| Crystal | Symmetry | System | Method | Result |
|---|---|---|---|---|
| RbGaBr3 | P2_1/c, #14 | - | r²SCAN+rVV10 | volume per atom 34.8 A^3/atom |
| PbGeO3 | Pm-3m | - | DFT (PBE) | magnetic moment 0.00 μB/atom |
| rock-salt SnSe | Fm-3m | (110) surface | r²SCAN+rVV10 | surface energy per unit area 0.36 J/m² |
| BaSrYSbO6 | F-43m, #216 | - | r²SCAN+rVV10 | formation energy from the elements -3.00 eV/atom |